First-principles data

adsorbate-free Ag (111) facet, surface Ag atom (bonded to 9 Ag, and to O of the adsorbate; level with the adsorbate-free surface's top heavy atom) beside the adsorbed product of the step MoO2Cl2 → MoO2Cl* + Cl*, coverage 0.87 per nm² by PBEsol ΔSCF on r2SCAN+rVV10 geometries (remark: its lab check passed, but had no case like this; the product may have lower forms) → E$_{B}$(Ag 3d5/2) (E$_{F}$ = 0, calibrated to one experimental line) 368.20 eV, silver 3d5/2 core-electron binding energy shift (ΔCEBE) from the same level in the substrate -0.12 eV